Simulation summary

At the r2SCAN+D4 level, the (100) facet of anti-K2NiF4-type K4OBr2 (5.1 Å thin film) shows a conduction band minimum below the vacuum level of 1.1 eV.

According to SG4, a 2D slab of Ge2SeTe (remark: doubtful) has a conduction band minimum below the vacuum level of 3.4 eV.

At the r²SCAN level, the (010) facet of BaCaFeN2 [C2/m] (4.9 Å thin film) (remark: not the ground state) shows a conduction band minimum below the vacuum level of 2.6 eV.

At the rVV10 level, a 2D slab of 4H-AgI [P63mc] (layer count 3) shows a conduction band minimum below the vacuum level of 4.4 eV.

At the DFT-LDA level, a sheet of Sn5S6Se4 [C2/m] (2 layers) shows a conduction band minimum below the vacuum level of 5.5 eV.

At the DFT-LDA level, the (001) surface of PtS2 [Fd-3m] (12.5 Å film) shows a conduction band minimum below the vacuum level of 5.7 eV.

At the mTASK level, a (010) film of HCdOF (about 11 Å thick (on the ordered crystal's own axes)) shows a conduction band minimum below the vacuum level of 2.3 eV.

According to SCAN+rVV10, the (100) facet of CuHgSI [Pna21] (10.6 Å thin film) has a conduction band minimum below the vacuum level of 4.1 eV.

According to SCAN, the (010) facet of Ag2Au2AsF [Fdd2] (7.1 Å thin film) has a conduction band minimum below the vacuum level of 5.3 eV.

According to HSE, the (001) surface of Gd2ZrO5 [Cmcm] (10.9 Å film) has a conduction band minimum below the vacuum level of 1.0 eV.

At the HISS+SOC level, the (001) facet of CsAgTeS3 [P21/c] (12.2 Å thin film) shows a conduction band minimum below the vacuum level of 4.5 eV.

At the N12-SX level, the (11-20) facet of LaTlSSe [R3m] (6.4 Å thin film) shows a conduction band minimum below the vacuum level of 2.4 eV.

At the HSE level, the (100) facet of In2Ga3AsSb4 [Imm2] (8.7 Å thin film) shows a conduction band minimum below the vacuum level of 3.7 eV.

At the vdW-DF2 level, the (010) facet of Rb2CdSbH [P21/m] (4.7 Å thin film) shows a conduction band minimum below the vacuum level of 2.1 eV.

At the r²SCAN level, the (100) facet of SnGeO4 [Pmmm] (7.6 Å thin film) shows a conduction band minimum below the vacuum level of 5.9 eV.

At the WC level, the (010) facet of PBr5 [Pbcm] (8.8 Å thin film) shows a conduction band minimum below the vacuum level of 3.9 eV.